Computed values

## WAlGe (space group P3₂12)
r2SCAN results
atomic volume: 14.9 Å^3/atom

## Rh4Zn2GaSi (space group P4/mmm)
r2SCAN results
atomic volume: 13.0 Å^3/atom

## Ba₅YO₆ (space group C2/m)
r2SCAN results
atomic volume: 19.6 Å^3/atom

## SmRhSi₃ (space group I4mm)
r2SCAN results
atomic volume: 17.2 Å^3/atom